{"compound": "wurtzite BeO", "space_group": "P63mc", "system": "+3.38% shear strain between [0001] and [11-20]", "method": "DFT (PBE)", "E(ε) − E(0) [meV/atom]": 4.341, "τ [GPa]": 4.723}
{"compound": "monoclinic GaYInScN4", "space_group": "P2/m", "system": "+1.6% uniaxial strain along [100]", "method": "PET-MAD-S 1.6 (machine-learned potential)", "E(ε) − E(0) [meV/atom]": 2.634, "uniaxial stress (tension positive) [GPa]": 4.294}
{"compound": "monoclinic ordered In0.75Al0.25N", "space_group": "Pm", "system": "-2.25% uniaxial strain along [010]", "method": "DFT (PBE)", "cell parameter a [Å]": 5.627, "unit cell dimension b [Å]": 3.367, "c lattice constant [Å]": 6.059, "density [g/cc]": 6.185, "nearest-neighbor distance averaged over all atoms [Å]": 2.032, "shortest In–X distance (X in the first shell) [Å]": 2.126}
{"compound": "BiSbSeTe2", "space_group": "Imm2", "method": "r2SCAN+D3(BJ)", "density of states within about 0.2 eV of the Fermi energy [states/eV per atom]": 0.618}
{"compound": "B2 NiMn", "method": "PET-OMat-S (machine-learned potential)", "remark": "not the ground state", "ΔEf [eV atom⁻¹]": -0.07}
{"compound": "tetragonal NbAlMg4O8", "space_group": "I-4", "method": "DFT (PBE)", "average volume per atom [A^3/atom]": 12.9}
{"compound": "orthorhombic AlGaInP3", "space_group": "Imm2", "method": "DFT (PBEsol)", "cell parameter a [Å]": 3.946, "unit cell dimension b [Å]": 3.954, "c lattice constant [Å]": 16.82, "density [g/cc]": 3.852, "nearest-neighbor distance averaged over all atoms [Å]": 2.397, "shortest Ga–X distance (X in the first shell) [Å]": 2.372}
{"compound": "NaCl-type BaO", "method": "DFT (r2SCAN)", "calculated direct gap Eg,dir [eV]": 2.385, "observed": "smallest direct gap = 3.98 eV (NaCl type, single crystal, 2 K, direct gap at X point)"}
{"compound": "MnP-type PtGe", "space_group": "Pnma", "method": "DFT (PBE)", "density of states within about 0.4 eV of the Fermi energy [states/eV per atom]": 0.266}
{"compound": "GeSi3O8", "space_group": "Immm", "system": "+1.5% biaxial strain in the (010) plane", "method": "optB88-vdW", "harmonic mean of the directional hole effective masses [m₀]": 1.342}
{"compound": "hexagonal ordered Ti0.5Zr0.5Ge", "space_group": "P-6m2", "method": "DFT (PBEsol)", "density [g/cc]": 6.774, "nearest-neighbor distance averaged over all atoms [Å]": 2.751, "cell parameter a [Å]": 3.047, "c lattice constant [Å]": 8.669, "avg. NN distance at the Zr site (12 neighbors) [Å]": 2.961}
{"compound": "InGa3Se4", "space_group": "P3m1", "system": "-1% biaxial strain in the (0001) plane", "method": "PBEsol+D3", "calculated direct gap Eg,dir [eV]": 0.751}